{"formula": "C1 V1 W1", "sg": "#31", "xc": "PET-OMAD-S (machine-learned potential)", "shear modulus (Hill average) [GPa]": 140.7, "Young's modulus (Hill average) [GPa]": 361.0, "Poisson's ratio (Hill average)": 0.283, "longitudinal speed of sound in a polycrystal [km/s]": 6.244, "transverse speed of sound in a polycrystal [km/s]": 3.436, "elastic Debye temperature [K]": 505.7}
{"formula": "Al3 Cu1", "sg": "#139", "xc": "PET-OMAD-S (machine-learned potential)", "remark": "without LO-TO splitting", "highest zone-center phonon frequency [cm⁻¹]": 331}
{"formula": "cubic BAs", "xc": "PBEsol", "Poisson's ratio (Hill average)": 0.152, "longitudinal speed of sound in a polycrystal [km/s]": 7.721, "transverse speed of sound in a polycrystal [km/s]": 4.947, "elastic Debye temperature [K]": 677.3, "observed": "Poisson's ratio = 0.22 (cubic), Debye temperature = 800 K (zincblende)"}
{"formula": "antifluorite K2S", "case": "+3% uniaxial strain along [111], other dimensions held", "xc": "PBE", "calculated band gap [eV]": 2.2}